{"formula": "Gd2ScInO", "sg": "P4/mmm", "xc": "PBEsol+U", "remark": "not the ground state", "calculated bandgap [eV]": 0.00}